[r²SCAN+rVV10] SiO2(0001) (α-quartz) with a surface hydroxyl density of 9.7 nm⁻² in the form of geminal silanols, etch step (*O)2SiF2 + HCOOH(g) → (*O)SiF2(OCHO) + *OH (HCOOH breaking the Si-O back bond), cell area 1.44 nm²: length of the new Si-O bond in the product = 1.66 Å, length of the new O-H bond in the product = 0.98 Å